Simulation summary

Task: estimate the SCAN+rVV10 result for orthorhombic C4 N1 Ti1 Zr4 (space group No. 44) (remark: doubtful: it includes the strain energy of another functional's geometry).
Answer: mixing energy relative to Ti5C4N and Zr5C4N in the Immm structure 41.57 meV per atom